DFT results

According to DFT-r2SCAN, Na4SnS4 [P-421c] has an effective mass of electrons of 0.38 m_e.
According to DFT-r2SCAN, ZnAs2 [I4122] has an effective mass of electrons of 0.19 m_e. Experimentally, ZnAs2 (monoclinic, P21/c) has an electron mass of 0.35 m_e.